DFT results

Q: What does HSE06 give for platinum on the silicon site (PtSi) in 4H-SiC (4H polytype, charge -2, spin 1, on the hexagonal site of Si, about C3v symmetry, nucleus: C with 4 Si at 1.87 to 1.91 Å, 4.8 Å from the atom with the most spin, mean of 3 alike) (remark: the ground state is unsure)?
A: The smallest-magnitude principal value of the ¹³C hyperfine tensor is 1.85 MHz, the middle principal component of the carbon-13 HFC tensor (ordered by magnitude) is 1.92 MHz, the principal ¹³C hyperfine coupling constant of largest magnitude is 3.25 MHz and the core polarisation term of the ¹³C isotropic HFCC is -0.29 MHz.

Q: What does LAK on r²SCAN geometries give for an O atom (bonded to 3 Ga at 1.85 to 2.07 Å) in a-GaZnO (Ga:Zn = 5:1) (defect-free, quenched sample 6) (remark: such values missed their lab check; a learned potential made the glass)?
A: The C_Q(¹⁷O) is 4.82 MHz.

Task: estimate the r²SCAN on HSE06 geometries result for Be on Al's site in α-Al2O3 in R-3c (charge +2, spin 3/2, about C3 symmetry, nucleus: Al with 6 O at 1.85 to 1.97 Å, 3.41 Å from the atom with the most spin, mean of 3 alike).
Answer: quadrupole coupling constant CQ(²⁷Al) 1.84 MHz and Voronoi spin population of the atom -0.001 electrons

Q: What does PBEsol ΔSCF on r²SCAN+rVV10 geometries give for a Co atom (bonded to 5 C and Co) of intact adsorbed dicobalt hexacarbonyl tert-butylacetylene on bare Ge(100) slab with p(2×2) dimer buckling (coverage 0.78 per nm²) (remark: its lab check passed, but had no case like this; partly dissociated, with a bond stretched by over 18%; its calibration, in a metal, may not carry over; less sure for a transition metal in a compound)?
A: The EB(Co 2p3/2) (adsorbate-free surface E_vac = 0, calibrated to one experimental line) is 785.41 eV.

Q: What does r2SCAN give for a Zn atom (bonded to 4 O; 3.73 Å from the defect) at an O vacancy holding two H (charge +2; as one H on metal and a hydroxyl; the missing O was bonded to 2 In and 2 Zn; nearest metals Zn at 1.9 Å, Zn at 1.9 Å, In at 2.6 Å, In at 2.9 Å and Zn at 3.3 Å) in a-InZnO (In:Zn = 1:5) (remark: not checked against measurements; a learned potential made the glass; without the cell's charged background, about 0.2 eV higher per unit of positive charge; with the core hole its sign may differ)?
A: The initial-state Zn 1s core-level binding energy shift relative to the Zn average in the defect-free film is 0.18 eV and the initial-state contribution to the Zn 1s binding energy shift, referenced to the same atom with no defect present is 0.31 eV.

Task: estimate the r²SCAN+rVV10 result for a loss peak (mostly the umbrella of CH3 bonded to Si) in the infrared difference spectrum (after less before, reacting groups only, field normal to the surface, 20 cm-1 line width) of the step O-SiMe3* + SiH2Cl2 → O-SiH2Cl* + SiMe3Cl (earlier: SiMe3(NMe2) binds at O-H and loses NMe2 as HNMe2) on SiO₂(101) (α-cristobalite, 4.9 single silanols/nm²) (1.6 nm² cell) (remark: not checked against measurements; the product may have lower forms).
Answer: IR int. loss (normalized per cell, height-matched single line) 16 km/mol

Task: estimate the r²SCAN+rVV10 result for a shorted capacitor of polar (Pca21) Hf0.5Zr0.5O2 (001) between O-ended IrO2(100) electrodes (8 cation planes thick, ordered alloy, rutile IrO2 strained to fit the film, abrupt single-domain model, polarization counted from cubic fluorite, with 1/2 O removed for each outermost cation at its top interface, polarized away from the top interface) (remark: not checked against measurements).
Answer: mid-film out-of-plane polarization as a fraction of the bulk value 83 %

Q: What does r²SCAN + one-dimensional multiphonon theory with HSE06 coupling give for Bi on Ti's site in anatase TiO2 in I41/amd (net spin 1 μB at charge 0 and 0 μB at charge -1) (remark: one charge is never the lowest (negative U); the host also self-traps holes; from an extrapolated curve; other routes probably dominate; such values missed their lab check badly, and real capture can be far faster)?
A: The direct non-radiative multiphonon capture cross-section for holes at room temperature, defect initially in charge state -1 is 9.2e-20 cm².

Task: estimate the r²SCAN on HSE06 geometries result for bismuth on the tin site (BiSn) in rutile SnO₂ in P4₂/mnm (charge 0, spin 1/2, about D2h symmetry, nucleus: Sn with 6 O at 2.04 to 2.07 Å, 3.76 Å from the atom with the most spin, mean of 4 alike).
Answer: Voronoi spin population of the atom 0.003 electrons

Task: estimate the r2SCAN result for an O atom (bonded to 2 In and 2 Zn; 3.45 Å from the defect) at interstitial H (charge -1; as a hydroxyl; nearest metals Zn at 2.2 Å, In at 2.4 Å, In at 2.5 Å, In at 2.7 Å and In at 3.1 Å) in amorphous In-Zn oxide (In:Zn = 5:1) (remark: not checked against measurements; a learned potential made the glass; the structure isn't a minimum in HSE06; it may ionize in a larger cell; metals trap two of the electrons, and in HSE06 such forms are almost never as stable as charge +1; includes a lasting rearrangement of the glass; without the cell's charged background, about 0.2 eV higher per unit of positive charge; with the core hole its sign may differ).
Answer: initial-state O 1s core-level binding energy shift relative to the O average in the defect-free film 0.34 eV and initial-state contribution to the O 1s binding energy shift, referenced to the same atom with no defect present 0.24 eV

Q: What does r²SCAN+rVV10 give for a single Sn adatom at a close-packed step of fcc Co(100) (remark: this method missed its lab check on barriers)?
A: The activation energy for adatom hopping on the upper terrace is 0.435 eV, the hop barrier for an adatom attached at the step's foot, moving along the step is 0.236 eV, the downhill hopping barrier across the step, from the upper edge is 0.623 eV, the Ehrlich-Schwoebel (ES) barrier, hopping mechanism, as descent saddle minus terrace saddle is 0.257 eV, the push-out barrier for step descent, from the upper edge is 0.772 eV and the ΔEES for the exchange mechanism, ETS(descent) − ETS(terrace) is 0.405 eV.

Q: What does TASK give for an O vacancy near the interface of nitrided SiO2 on 4H-SiC(11-20) (2.6 Å into the amorphous SiO2 from interface 1, at a site bonded to 2 Si) (remark: one site in one model; shallow levels aren't counted)?
A: The stable charge state q for all Fermi levels in the 4H-SiC gap is 0.00 e.

Task: estimate the r2SCAN result for Br-doped wurtzite CdS (P6₃mc) with Br on 1.39% of the S sites (2.8×10²⁰ cm⁻³) (periodic array of neutral dopants, at the undoped r2SCAN+rVV10 lattice, no spin-orbit coupling) (remark: not checked against measurements).
Answer: rms electron–defect scattering matrix element of the dopant multiplied by supercell volume Ω, for q = 0.31 Å⁻¹ at 0.46 eV from the conduction band edge 130 eV Å³

Q: What does PBEsol on r²SCAN+rVV10 geometries give for a free-standing (-111) film of 6 cation layers cut from monoclinic (P21/c) ZrO2 (2×1 cell, bare, doped with 2 La for Zr and 1 O vacancy per 89 Å² cell, dopants in the outermost cation layer) (remark: the same calculation in r2SCAN+rVV10 missed its lab check)?
A: The dopant segregation energy (mid-film reference, negative when segregation is favored) is -1.601 eV per La.

Q: What does r²SCAN molecular dynamics give for the recoil ejection of H from the surface of initially bare Si(100), with buckled dimers (p(2×2)), then modified (added HF: 3.4 per nm²) (kick along the outward normal to the H atom, which has 1 H-Si bond to the surface and lies 0.08 Å below the highest atom, 1.18 nm² cell at 0 K) (remark: not checked against measurements)?
A: The estimated outward kinetic energy of the ejected H atom after a recoil of 3.698 eV is 0.09 eV and the estimated outward kinetic energy of the ejected H atom after a recoil of 5.192 eV is 1.64 eV.

Q: What does optB88-vdW//rev-vdW-DF2 give for the H-transfer step from adsorbed CH₂C(O)CHCC to the Rh(100) surface, CH₂C(O)CHCC* → CHC(O)CHCC* + H* (remark: the same calculation in rev-vdW-DF2 missed its lab check)?
A: The activation energy from the adsorbed reactant is 0.99 eV.